{"formula": "Ti-Ta-Mn-Rh compound TiTaMnRh", "sg": "P4mm", "xc": "r2SCAN", "DOS(EF) [per eV per atom]": 0.77}
{"formula": "Fe9Co7", "sg": "Pm-3m", "xc": "r2SCAN", "DOS(EF) [per eV per atom]": 0.21}
{"formula": "YNi2Ga", "sg": "Pmma", "xc": "r2SCAN", "DOS(EF) [per eV per atom]": 0.51}
{"formula": "Ni2Pd4Pt3", "sg": "C2/m", "xc": "r2SCAN", "DOS(EF) [per eV per atom]": 0.89}
{"formula": "calcium uranium zirconium nitride (Ca3UZr2N6)", "sg": "C2/m", "xc": "r2SCAN", "DOS(EF) [per eV per atom]": 0.26}
{"formula": "Zr-Ti-Ga compound Zr6TiGa2", "sg": "P-62m", "xc": "r2SCAN", "DOS(EF) [per eV per atom]": 0.78}
{"formula": "Ho5Zr3Ni16As12", "sg": "P-62m", "xc": "r2SCAN", "DOS(EF) [per eV per atom]": 0.49}
{"formula": "Ca-Zn-Al compound Ca2Zn6Al", "sg": "P-3m1", "xc": "r2SCAN", "DOS(EF) [per eV per atom]": 0.37}